Calculated properties

Formula & Space group & Method & Remark & Result \\
\hline
AlTiZnGa & Pmmm & HSEsol & - & average DOS within approximately ±0.2 eV of the Fermi level 0.226 states/eV per atom; mean magnitude of the group velocity on the Fermi surface 8.251 10⁵ m/s \\
Ni$_{2}$C & Pnnm & AM05 & - & average DOS within approximately ±0.2 eV of the Fermi level 0.248 states/eV per atom \\
Mg$_{3}$ZnO & Pm$\bar{3}$m & PBEsol & - & average DOS within approximately ±0.2 eV of the Fermi level 0.227 states/eV per atom \\
YTi$_{2}$Ga$_{4}$ & I4/mmm & HSE06 & doubtful: the average over energy may be far from the value at the Fermi level itself, and can even change the other way & average DOS within approximately ±0.2 eV of the Fermi level 0.485 states/eV per atom \\